DFT results

olivine GeInLiO4
functional: HSE06 with spin-orbit coupling, on the junction's k-mesh
calculated bandgap of the junction crystal including SOC: 4.26 eV